Simulation summary

DFT-r2SCAN gives Rb3Cd2SbO6 (C2/m) an electron effective mass m* of 0.33 m_0. r²SCAN+rVV10 predicts that Sc2Te5O13 (P-1) has an electron effective mass m* of 1.80 m_0. r²SCAN+rVV10 gives MgCdCl4 (C2/m) an electron effective mass m* of 0.45 m_0. r²SCAN+rVV10 gives PbTm2Se4 (Pnma) an electron effective mass m* of 1.40 m_0. DFT-r2SCAN predicts that KRhAs2O7 (P-1) has an electron effective mass m* of 1.70 m_0. r²SCAN+rVV10 predicts that Cs2PtBr2Cl2 (Pmm2) has an electron effective mass m* of 0.99 m_0. r²SCAN+rVV10 gives C7H4ClFO (P21/c) an electron effective mass m* of 8.10 m_0. r²SCAN+U gives BaSrFe4O8 (P-31m) an electron effective mass m* of 24.00 m_0. r²SCAN+rVV10 gives SrSn2Br6·5H2O (C2/c) an electron effective mass m* of 1.80 m_0. r²SCAN+rVV10 predicts that Ba5Bi2O2 (C2/m) has an electron effective mass m* of 0.95 m_0. DFT-r2SCAN predicts that KSb3O4Br2 (Amm2) has an electron effective mass m* of 0.62 m_0. DFT-r2SCAN predicts that tetragonal perovskite TiSnO3 (P4mm) has an electron effective mass m* of 1.30 m_0. DFT-r2SCAN predicts that KNaO (P4/nmm) has an electron effective mass m* of 0.39 m_0. DFT-r2SCAN gives BaAg(SO4)2 (C2/m) an electron effective mass m* of 6.40 m_0. DFT-r2SCAN predicts that SmSnF7 (P2_1/c) has an electron effective mass m* of 0.85 m_0. DFT-r2SCAN predicts that Ba2P6O17 (P2_1/c) has an electron effective mass m* of 0.59 m_0. r²SCAN+rVV10 gives C6H4N4S (Pbcn) an electron effective mass m* of 2.90 m_0. r²SCAN+U gives Li7Ni5O12 (C2) an electron effective mass m* of 13.00 m_0. r²SCAN+rVV10 predicts that Sr3PoSe2 (P-3m1) has an electron effective mass m* of 0.39 m_0. r²SCAN+rVV10 predicts that Rb2CuRhBr6 (P-3m1) has an electron effective mass m* of 1.00 m_0. r²SCAN+rVV10 predicts that CdInSbTe (R3m) has an electron effective mass m* of 0.05 m_0. r²SCAN+U predicts that CrTiSbO6 (P4_2nm) has an electron effective mass m* of 3.30 m_0. DFT-r2SCAN predicts that caesium trifluoride (CsF3) (R-3m) has an electron effective mass m* of 2.80 m_0. r²SCAN+rVV10 gives TbDyS2Cl2 (Pmm2) an electron effective mass m* of 0.77 m_0. r²SCAN+rVV10 gives NaHg2Cl5 (P1) an electron effective mass m* of 0.57 m_0. r²SCAN+U+rVV10 gives RbK2TiBr6 (P1) an electron effective mass m* of 22.00 m_0. r²SCAN+rVV10 gives CsAgZrSeS2 (P21/m) an electron effective mass m* of 0.96 m_0. DFT-r2SCAN gives CeYCu2O2Te2 (P4mm) an electron effective mass m* of 1.40 m_0. DFT-r2SCAN predicts that Ga(SH)S (Pna2_1) has an electron effective mass m* of 0.63 m_0. r²SCAN+U predicts that Ca2CoPoO6 (P2_1/c) has an electron effective mass m* of 0.75 m_0. DFT-r2SCAN predicts that M′-samarium orthotantalate has an electron effective mass m* of 1.60 m_0. r²SCAN+rVV10 predicts that CsRb2Bi2Cl9 (P-3m1) has an electron effective mass m* of 0.70 m_0.